DFT results

orthorhombic Ba3Ga8 (#71); r2SCAN; ΔE_f: -0.53 eV/atom
Nb3WSe8 (Cm); r²SCAN+rVV10; ΔE_f: -0.90 eV/atom
Ag2Ni2AsO6 (C2/m); r²SCAN+U; ΔE_f: -1.00 eV/atom
PaUAs4 (P4mm); r2SCAN; ΔE_f: -0.98 eV/atom
monoclinic BaLaPd2 (#11); r2SCAN; ΔE_f: -0.72 eV/atom
orthorhombic YSb2 (#64); r²SCAN+rVV10; ΔE_f: -0.89 eV/atom
monoclinic ordered Ba0.5Sr2.5Au2 (#12); r2SCAN; ΔE_f: -0.61 eV/atom
rhombohedral AgPuF6 (#148); r2SCAN; ΔE_f: -2.88 eV/atom